C₁₄H₁₆AuS₆ in P1̄ / r2SCAN+rVV10 / plasma frequency: 1.01 eV / r.m.s. Fermi speed: 2.76 ×10⁵ m/s / electrical resistivity times electron MFP: 132 ×10⁻¹⁶ Ω m² / ħω_p,min: 0.10 eV / largest intraband plasma frequency: 1.74 eV / ρλ product along the best axis: 44.8 ×10⁻¹⁶ Ω m²